Calculated properties

Task: estimate the HSE06 result for orthorhombic PtSO4 [Cmcm].
Answer: unit-cell parameter a 6.405 angstrom, cell parameter along the b axis 6.913 angstrom, lattice constant c 6.253 angstrom, ρ_calc 6.985 g cm⁻³, average nearest-neighbor distance 1.752 angstrom and mean nearest-neighbour (NN) distance of sulfur for a coordination number of 2 1.498 angstrom

Task: estimate the r2SCAN result for the (100) surface of AgZnPS4 [I-4] (5.7 Å film).
Answer: average nearest-neighbor distance 2.123 angstrom, extent of the slab's atomic coordinates along the surface normal 5.744 angstrom and shortest interatomic distance 1.970 angstrom

Q: What does PBEsol give for the (100) facet of tetragonal ZrMn2P2 [I4/mmm] (5.7 Å film)?
A: The E_vac − E_F is 4.4 eV.

Task: estimate the r2SCAN result for the (110) facet of tetragonal Cd2SSe [I-42d] (6.3 Å film).
Answer: EA 4.0 eV

Q: What does SevenNet-l3i5+D3(BJ) (machine-learned potential) give for Sn3PtS8 [P2/m]?
A: The formation energy per atom is -0.5 eV per atom.

Task: estimate the PET-OMat-S (machine-learned potential) result for hexagonal Y3PdIn2Al3 [P-62m].
Answer: cell volume per atom 22 Å^3/atom

Q: What does r2SCAN+D3(BJ)-ATM give for the (100) surface of RbK2PtO4 [I-4m2] (9.5 Å film)?
A: The E_vac − E_F is 4.5 eV.

Task: estimate the PET-MAD-S 1.6 (machine-learned potential) result for rhombohedral TiTa2Ru4Al [R-3m].
Answer: lowest ω_opt(Γ) (< 0 if imaginary) 105.2 cm⁻¹

Task: estimate the HSE12s result for the (101) facet of tetragonal CaCu4Zn2 [I4/mmm] (7.8 Å film).
Answer: calculated E_g 0.0 eV

Q: What does HSE06 give for the (100) facet of orthorhombic La2NiGaSi2 [Imm2] (6.2 Å film)?
A: The calculated E_g is 0.0 eV.

Task: estimate the HSE06 result for orthorhombic MgHgTe2 [Pmn21].
Answer: calculated direct gap E_g,dir 1.317 eV

Q: What does PBEsol give for Sc4IrAl3 [Pmmm]?
A: The DOS near E_F (about ±0.4 eV) is 0.432 states/eV per atom.

Task: estimate the HISS result for the (010) facet of monoclinic SrCa4O5 [C2/m] (6.8 Å film).
Answer: calculated E_g 3.9 eV

Q: What does LDA give for the (001) facet of orthorhombic perovskite SrNbO3 (11.3 Å film) (remark: doubtful: it includes the strain energy of another functional's geometry)?
A: The surface energy γ is 1.6 J m-2.

Task: estimate the HSE06 result for Hg substituting for In in Li2AgInCl6 [R3] (1 in 4).
Answer: calculated widest DOS gap near the Fermi level E_F 2.943 eV, calculated energy gap between occupied and unoccupied states 0.000 eV, net spin magnetic moment per cell 1 Bohr magnetons and maximum site-projected spin moment 0.127 Bohr magnetons

Q: What does SCAN give for D019 Ti3Sn [P63/mmc]?
A: The DOS near E_F (about ±0.4 eV) is 1.130 states/eV per atom.